Computed values

| formula | space group | system | theory | remark | result | measured |
|---|---|---|---|---|---|---|
| Ti2Co2SnTe | P-4m2, No. 115 | - | r2SCAN+rVV10 | - | crystal density 7.66 g/cm^3; E_hull (compound itself excluded from the hull) -17 meV atom⁻¹; atomisation energy per atom 4.86 eV/atom | - |
| Ac2AlTiO5N | I4mm, No. 107 | - | HSE06 | - | magnetic moment per atom 0.00 μB per atom | - |
| Ca15Ge9O32 | P1, No. 1 | - | r²SCAN | - | Young's modulus 115 GPa | - |
| Pd2Cu | I4/mmm | (103) surface | RPBE | - | adsorption energy of atomic oxygen at the GGA-RPBE level 1.36 eV; *OH adsorption energy ΔE from RPBE 0.64 eV; ΔE_O* − ΔE_OH* from RPBE 0.72 eV | - |
| CaB2O4-I | - | - | PBEsol | - | ΔEf -2.76 eV/atom | formation enthalpy -2031 kJ/mol (298 K) |
| ZrTa2SnC2 | R-3m, No. 166 | - | r²SCAN | - | crystal density 10.91 g/cm^3; E_hull (compound itself excluded from the hull) 55 meV atom⁻¹; atomisation energy per atom 7.34 eV/atom; D(EF) 0.35 per eV per atom | - |
| Cs8Mo3O12(AsO4) | P1, No. 1 | (01-3) facet | r2SCAN+U | - | adsorption energy of atomic hydrogen on a surface anion -2.56 eV | - |
| CaBiNiSbO6 | Pc, No. 7 | - | HSE06 | - | calculated band gap 4.03 eV | - |
| ScAl9N10 | P3m1 | (10-11) surface | r²SCAN | may be polar | surface energy 2.46 J m⁻² | - |
| ZnIn5Al3SnN10 | P1, No. 1 | - | r²SCAN | - | shear modulus 77 GPa; Young's modulus 199 GPa | - |
| Ba7Pt5 | C2/m, No. 12 | - | r²SCAN | - | shear modulus 13 GPa; Young's modulus 33 GPa | - |
| Sc2MoO6 | P321, No. 150 | - | r²SCAN | - | calculated Eg (direct) 2.81 eV | - |
| ScPt7 | I4/mmm, No. 139 | - | r²SCAN | - | compression modulus 239 GPa | - |
| (110) RuSi2 surface | Cmce, No. 64 | - | r2SCAN+rVV10 | - | semilocal electron affinity χ = E_vac − EC 3.95 eV; ionisation energy I at the semilocal level 4.73 eV | - |
| Cd8Zn23InNTe31 | Cm, No. 8 | - | a learned potential, on a structure that the potential relaxed and DFT didn't | - | equilibrium volume V0 from ML force field relaxation only (no DFT relaxation) 28.97 Å³ per atom; MLIP formation energy (MLIP-relaxed structure, no DFT relaxation) -0.530 eV/atom; machine-learned force field energy above the hull of competing phases (MLFF-optimised geometry, not optimised by DFT) 27 meV atom⁻¹ | - |
| GaNbWO6 | Cc, No. 9 | - | r2SCAN+U | - | compression modulus 90 GPa | - |
| (100) Ca2NiSi3 surface | C222_1, No. 20 | ISPIN = 1 | r²SCAN | - | surface energy 1.02 J m⁻² | - |
| CuZn22GaMo8N32 | Cm, No. 8 | - | r2SCANh | - | magnetic moment per atom 0.00 μB per atom | - |
| W2CrZn3Al6 | P2_1/m, No. 11 | - | r2SCAN+rVV10 | - | crystal density 7.46 g/cm^3; E_hull (compound itself excluded from the hull) 40 meV atom⁻¹; atomisation energy per atom 4.12 eV/atom; D(EF) 0.21 per eV per atom | - |
| (102) Y2BiO2 surface | Amm2, No. 38 | - | r²SCAN | - | molecular H2 adsorption energy (DFT, r2SCAN) -0.11 eV | - |
| T′-Nd2CuO4 | I4/mmm, No. 139 | - | r²SCAN | - | compression modulus 150 GPa | - |
| wurtzite BeO | P63mc | - | r2SCAN+rVV10 | - | magnetic moment per atom 0.00 μB per atom | - |
| Na2TiO3 | Cc, No. 9 | - | r²SCAN | - | average volume per atom 14.6 Å³ per atom | - |
| Mn3Al2Si4 | C222, No. 21 | - | r²SCAN | - | crystal density 5.15 g/cm^3; E_hull (compound itself excluded from the hull) 93 meV atom⁻¹; atomisation energy per atom 4.15 eV/atom | - |